First-principles data

r2SCAN+D4 gives SiH3I (Cmc21) a density of 2.59 g/cm³ and an energy above competing phases of 6 meV/atom.
r2SCAN gives ThNi8BeSi4 (Ima2) a density of 8.11 g/cm³, an energy above competing phases of 36 meV/atom, a cohesive energy of 5.30 eV/atom and a states at Fermi level of 0.73 per eV per atom.
PBE gives ScFeCo2 (R-3m) a density of 6.70 g/cm³, an energy above competing phases of 15 meV/atom, a cohesive energy of 5.03 eV/atom and a states at Fermi level of 0.97 per eV per atom.
r2SCAN predicts that Y3AlC (Pm-3m) has a density of 4.35 g/cm³, an energy above competing phases of -96 meV/atom, a cohesive energy of 5.25 eV/atom and a states at Fermi level of 0.09 per eV per atom.